r²SCAN run on tetragonal YAsS (I4/mmm, no. 139) finished: electronic DOS at the Fermi energy = 0.083 per eV per atom
r²SCAN run on La11In9Al4 (Cmmm) finished: resistivity–mean free path product along the worst axis = 62.0 ×10⁻¹⁶ Ω m²